Si(111) with a full monolayer of H, one bound to each top Si atom, surface Si atom (bonded to 2 Si, and to 2 F of the adsorbate; 0.6 Å above the adsorbate-free surface's top heavy atom) beside reacted F2 (split into 2 × F (on Si)), surface coverage 0.87 nm⁻² by r²SCAN+rVV10 (remark: other products may be lower) => interatomic distance between bonded Si atoms 2.36 Å, distance from Si to the nearest F atom of the adsorbate 1.61 Å, d_max(Si–F_ads) 1.62 Å